Computed values

Calculations on ordered TaGa0.75Al0.25 [No. 25] with DFT (PBEsol) yield a formation energy from the elements of -0.23 eV per atom.
With DFT (PBEsol), we obtain for InVHf2 [No. 123] a formation energy from the elements of -0.10 eV per atom.
Calculations on SnGe3C6 [R3m] with DFT-LDA yield an average DOS within approximately ±0.2 eV of the Fermi level of 0.162 states/eV per atom.
With r2SCAN meta-GGA, we obtain for MnNaKCl6 [No. 149] a density of 2.155 g/cm³, an average nearest-neighbor distance of 2.432 Å, a unit-cell edge length a of 6.712 Å and an average nearest-neighbor distance at the 6-coordinate Na site of 2.755 Å.
Calculations on Tl5Ir2 [No. 15] with PET-OMat-S (machine-learned potential) yield a formation energy from the elements of 0.27 eV per atom.
Calculations on ordered MnAl0.5In0.5 [No. 123] with DFT (PBEsol) yield a formation energy from the elements of 0.12 eV per atom.
With HSE06 hybrid DFT, we obtain for AgPd2Ba2 [No. 15] an average volume per atom of 27.4 Å^3/atom.
Calculations on Li2CdSiSe4 [Pmn21] with MACE-MPA-0+D3(BJ) (machine-learned potential) yield a GH of 12.95 GPa, a polycrystalline Young's modulus (Hill) of 34.95 GPa, a polycrystalline Poisson's ratio ν (Hill average) of 0.350, a vL (polycrystal) of 3.656 km/s, a shear sound speed (polycrystalline) of 1.757 km/s and an elastic-constant Debye temperature TD of 206.0 K.
Calculations on Ir2Ru4Mn3Hf3 [No. 123] with r2SCAN-L (remark: doubtful: it includes the strain energy of another functional's geometry) yield a formation energy from the elements of -0.55 eV per atom.
With HSE06 hybrid DFT, we obtain for RhPbBaGe2 [No. 107] (remark: without LO-TO splitting) a top zone-centre optical mode of 210 cm⁻¹.
Calculations on CeSF [No. 129] ((001) biaxial strain, ε∥ = +1.5%, ε⊥ = 0) with PET-OMat-S (machine-learned potential) yield a ΔE vs. the undeformed cell of 4.600 meV/atom and an average in-plane stress (tensile positive) of 2.537 GPa.
Calculations on RhCoFe6 [No. 115] with optPBE-vdW yield a calculated VBM–CBM gap of 0.00 eV.
With DFT (PBEsol), we obtain for Ti3MoCu3 [R3m] an average volume per atom of 14.3 Å^3/atom.
Calculations on CaPd2SiP [I4mm] (+1% uniaxial strain along [100], other dimensions held) with MS0 yield an average DOS within approximately ±0.2 eV of the Fermi level of 0.418 states/eV per atom.
Experimentally, unstrained Bi2S3 (orthorhombic, Pnma) has a band gap of 1.3 eV. Calculations on Bi2S3 [No. 56] ((001) biaxial strain, ε∥ = +2.4%, ε⊥ = 0) with r2SCAN meta-GGA yield a calculated VBM–CBM gap of 2.04 eV.
With HSE06+D3, we obtain for PSF3 [No. 31] (pressure: 8 GPa) a calculated VBM–CBM gap of 6.19 eV.
With HSE06 hybrid DFT, we obtain for Ga2FeCe [No. 63] (remark: doubtful: it relaxed to a cell whose proportions differ from the given one's by over 8%) a calculated VBM–CBM gap of 0.00 eV.
Calculations on BaYCu2Sn2 [P-3m1] with vdW-DF-cx yield an average DOS within approximately ±0.2 eV of the Fermi level of 0.443 states/eV per atom.
With r2SCAN meta-GGA, we obtain for Al2TaTi3N2 [No. 164] (ordered P-3m1 structure with 17% unlike-atom pairs) a density of 6.356 g/cm³, an average nearest-neighbor distance of 2.275 Å, a unit-cell edge length a of 2.984 Å and a lattice parameter c of 27.55 Å.
With rev-vdW-DF2, we obtain for ordered Hf0.5Zr0.5VSe4 [No. 10] (pressure: 4 GPa) a net magnetization of 0.17 μB/atom.
With r2SCAN meta-GGA, we obtain for RuKO3 [No. 221] a density of 5.396 g/cm³, an average nearest-neighbor distance of 2.095 Å, a unit-cell edge length a of 3.869 Å and an average nearest-neighbor distance at the 6-coordinate Ru site of 1.934 Å.
Calculations on SnIn2CdAs3P [No. 8] (ordered Cm structure with 50% unlike-atom pairs) with r2SCAN meta-GGA yield a calculated VBM–CBM gap of 0.00 eV.
With DFT (PBEsol), we obtain for Zr2Co2Sn [P4/mbm] (+1.5% uniaxial strain along [001]) an average volume per atom of 16.4 Å^3/atom.
With AM05, we obtain for Y8Te3 [No. 166] (pressure: 8 GPa) an average DOS within approximately ±0.4 eV of the Fermi level of 1.029 states/eV per atom.